Simulation summary

[DFT-r2SCAN] rhombohedral Sr2PtPd3 in R-3m, #166, neutral H interstitial defect, 24-atom cell, from the pure elements: formation energy = 0.05 eV
[DFT-r2SCAN] tetragonal ZrNi6Al in P4/mmm, #123, neutral Ni vacancy defect (next to 4 Al and 8 Ni), 32-atom cell, from the pure elements: formation energy = 1.75 eV
[OFR2] YScTl2Te4 in P2/m, neutral Te vacancy (next to 1 Sc, 3 Tl and 2 Y), 32-atom cell, from the pure elements (remark: doubtful: it includes the strain energy of another functional's geometry): formation energy = 3.50 eV
[SevenNet-l3i5 (machine-learned potential)] tetragonal ScGeNbO6 in P42nm, #102, neutral Ge-on-Nb antisite defect, 36-atom cell, from the pure elements: formation energy = 4.80 eV